Simulation summary

We ran DFT (LDA) on a 2D form of MoWS$_{2}$Te$_{2}$ (Cm) (1 ML) and found that its EA is 4.1 eV.